tetragonal Sc3RhCo2(1 1 0) surface (P4/mmm), film 8.8 angstroms in thickness / r2SCAN / mean distance to the closest neighbouring atom 2.666 Å / film thickness measured between the outermost atomic centers 6.793 Å / minimum interatomic distance 2.620 Å
alpha-Sr2VO4(1 0 0) surface, film 7.6 angstroms in thickness / r2SCAN+rVV10 / work function φ 2.56 eV
NiAg7Al8 (Pm-3m) / r2SCAN+rVV10 (remark: doubtful: the cell and its end members may not have kept one structure) / energy relative to the composition-weighted average of NiAl and AgAl in their Pm-3m forms 5.672 meV per atom
rhombohedral Y4AuCu2Zn (R-3m), Cd_Au center, on 1 of 4 sublattice sites / HSE06 / electronic density of states near the Fermi level (within about 0.4 eV) 0.563 states/eV per atom
orthorhombic IrFe3Ru5 (Imm2) / r2SCAN (remark: doubtful) / formation energy per atom 0.09 eV atom⁻¹
tetragonal Ca2Pd2Bi (P4/mbm) / PET-MAD-S 1.6 (machine-learned potential) (remark: doubtful: it relaxed to a cell whose proportions differ from the given one's by over 8%) / formation energy per atom -0.75 eV atom⁻¹
Mg6GaSn (P4/mmm), neutral Mg vacancy (next to 4 Ga and 8 Mg), 32-atom cell, from the pure elements / PET-OMat-S (machine-learned potential) / formation energy 0.44 eV
rhombohedral Rb5CuSb2 (R-3m), Eu_Rb center (next to 8 Rb and 6 Sb), on 1 of 20 sublattice sites / r2SCAN / total spin moment m_s of the cell 8 μB / largest local spin magnetic moment μ_spin 7.155 μB